Calculated properties

| compound | symmetry | theory | remark | result |
|---|---|---|---|---|
| La2YPt4Ge3 | P-4m2, tetragonal | r2SCAN meta-GGA | - | mean Bader charge (La) 1.63 e; mean Bader charge (Y) 1.64 e; mean Bader charge (Pt) -1.22 e; mean Bader charge (Ge) 0.00 e |
| CsNpTe2 | P63/mmc | r2SCAN+rVV10 | - | electron density of states mass 0.71 m_e; effective density of conduction states at 300 K 1.5e+19 per cm³; distance to the next conduction band of its spin 0.14 eV; distance to the conduction bottom of the other spin 0.43 eV; hole mass 0.83 m_e; hole density of states mass 0.56 m_e |
| RbRuH2Cl8 | P-1, triclinic | r2SCAN+rVV10 | - | computed least direct gap 1.13 eV |
| BaLa2CuS4 | Cmcm | r2SCAN+rVV10 | - | band centre from the Fermi level (filled shells, Cu 3d) -3.87 eV; electrons per atom (filled shells, S 3p) 4.8; band centre from the Fermi level (filled shells, S 3p) -4.80 eV |
| CaMgInGa | F-43m, cubic | r2SCAN meta-GGA | - | interband ε2 (0.5 eV) 227; interband ε2 (0.75 eV) 54; interband ε2 (1 eV) 33; interband ε2 (1.25 eV) 28; interband ε2 (1.5 eV) 18; interband ε2 (2 eV) 7.5 |
| Ra3Ti3O8 | P-1, triclinic | r2SCAN+U | - | mean Bader basin volume (Ra) 24.6 Å³; mean Bader basin volume (Ti) 9.6 Å³; mean Bader basin volume (O) 13.2 Å³ |
| ZnGa3 | P4/mmm | r2SCAN meta-GGA | metallic, and in good metals electrons carry most of the heat | bulk over shear modulus 9.99; longitudinal sound speed 3.26 km/s; transverse sound speed 0.97 km/s; mean sound speed 1.10 km/s; Debye temperature 128 K; minimum lattice thermal conductivity 0.44 W/(m K) |
| InVF6 | Fm-3m, cubic | r2SCAN+U | - | mean Bader basin volume (In) 11.0 Å³; mean Bader basin volume (V) 7.8 Å³; mean Bader basin volume (F) 16.1 Å³ |
| Sr3ZnGa2 | Cmmm, orthorhombic | r2SCAN meta-GGA | - | interband ε2 (0.5 eV) 56; interband ε2 (0.75 eV) 24; interband ε2 (1 eV) 18; interband ε2 (1.25 eV) 17; interband ε2 (1.5 eV) 17; interband ε2 (2 eV) 11 |
| Mn2FeO5 | Cmcm, orthorhombic | r2SCAN+U | - | log moment slope with log volume 0.43; hydrostatic bulk modulus 167 GPa |
| SrNi5Sn2 | Immm, orthorhombic | r2SCAN meta-GGA | - | absorption of a small sphere in water (400 to 700 nm) 24 μm²/μm³; absorption of a small sphere in water (700 to 1350 nm) 5.3 μm²/μm³ |
| NaSrRu2O8 | I-4 | HSE06 hybrid DFT | - | computed band gap 0.00 eV |